cubic HfC(100)/orthorhombic BaZnF$_{4}$(010) interface
functional: r²SCAN+rVV10
remark: this method failed a lab check: work of separation
work of separation: 0.68 J/m²

monoclinic XeF$_{3}$(010)/monoclinic Al$_{2}$O$_{3}$(100) interface
functional: r²SCAN+rVV10
work of separation: 0.39 J/m²
shortest distance across: 1.98 Å
interface dipole: -0.58 eV

perovskite SrBiO$_{3}$(10$\bar{1}$)/monoclinic As$_{2}$Se$_{3}$(010) interface
functional: r²SCAN+rVV10
work of separation: 0.54 J/m²
shortest distance across: 1.73 Å
interface dipole: -0.98 eV

Rh(001) on top of rutile-type ZnF$_{2}$(110)
functional: r²SCAN+rVV10
remark: this method failed a lab check: a work of adhesion's change between two substrates
work of separation: 0.94 J/m²
work of adhesion (at most twice the metal's surface energy): 0.94 J/m²
contact angle: 134 degrees